Computed values

Task: estimate the HSE06 result for the F_O defect in a-In-Zn-O (In/Zn = 1/2) (in place of an O atom that was bonded to two Zn (1.96, 2.03 Å) and two In (2.06, 2.46 Å)) (remark: a learned potential made the glass; not checked against measurements; one site in one model).
Answer: Fermi level, counted upwards from the conduction band minimum, at which the ion takes two electrons and parts into a neutral O vacancy and a distant ion (charge +1) 0.69 eV